orthorhombic V3ZnO7 (Pnma)
functional: r²SCAN+U
ΔE_f: -2.29 eV atom⁻¹

rhombohedral VIrO3 (R3c)
functional: r²SCAN+U
maximum magnetic moment on an individual atom: 1.57 μB
saturation magnetisation μ_0M_s: 0.44 T
energy of the lowest non-ferromagnetic order relative to the ferromagnetic state: 2 meV per magnetic atom